Computed values

| Crystal | Space group | Functional | Average DOS within approximately ±0.2 eV of the Fermi level [states/eV per atom] | Average v_F [10⁵ m/s] |
|---|---|---|---|---|
| CaBi | P4/mmm | PBEsol | 0.405 | 10.01 |